Calculated properties

crystal & space group & system & method & net spin moment (charge -1) [μB] \\
\hline
monoclinic HfO2 & P21/c & Ba on Hf's site next to interstitial Li & hybrid DFT (HSE06) & 0 \\